the gas-phase ligand exchange Ir(EtCp)(cod) + AlCl3 → Ir(cod)Cl + Al(EtCp)Cl2, cod: 1,5-cyclooctadiene by PW6B95-D3(BJ) on a saddle from the learned potential OrbMol-v2 (remark: not checked against measurements; DFT didn't confirm this saddle) → electronic energy of the transition state for step 1 of 2 on the singlet pathway relative to the separated reactants 6.9 kJ mol⁻¹
bimolecular gas-phase exchange HfI₄ + Al(C₂H₅)₃ → Hf(C₂H₅)I₃ + Al(C₂H₅)₂I by PBE0-D3(BJ) on a saddle from the learned potential OrbMol-v2 (remark: not checked against measurements; DFT didn't confirm this saddle) → electronic energy of the transition state for step 2 of 2 on the singlet pathway relative to the separated reactants -59.1 kJ mol⁻¹
the gas-phase ligand exchange Ni(Me-amd)2 + BH3 → NiH(Me-amd) + BH2N(C(CH3)(NCH3))(CH3), Me-amd: N,N'-dimethylacetamidinate by ωB97M-V on a saddle from the learned potential OrbMol-v2 (remark: not checked against measurements; DFT didn't confirm this saddle) → transition-state electronic energy relative to the separated reactants, triplet path, step 2 of 2 -78.1 kJ mol⁻¹
gas-phase reaction RuH₂Cl₂ + H₂ → RuH₃Cl + HCl by ωB97M-V on a saddle from the learned potential OrbMol-v2 (remark: not checked against measurements; DFT didn't confirm this saddle) → electronic energy of the transition state with respect to the separated reactants, triplet pathway 173.0 kJ mol⁻¹
gas-phase oxidative addition Cu(hfac) + SiH2Cl2 → CuH(SiHCl2)(hfac), hfac: hexafluoroacetylacetonate by PBE0-D3(BJ) on a saddle from the learned potential OrbMol-v2 (remark: not checked against measurements; DFT didn't confirm this saddle) → transition-state electronic energy relative to the separated reactants, triplet path, step 2 of 2 182.9 kJ mol⁻¹
gas-phase oxidative addition IrCp + CH4 → IrH(CH3)Cp by PW6B95-D3(BJ) on a saddle from the learned potential OrbMol-v2 (remark: not checked against measurements; DFT didn't confirm this saddle; strong spin-orbit coupling is left out) → electronic energy of the transition state for step 1 of 2 on the singlet pathway relative to the separated reactants 32.7 kJ mol⁻¹, transition-state electronic energy relative to the separated reactants, triplet path, step 1 of 2 -3.4 kJ mol⁻¹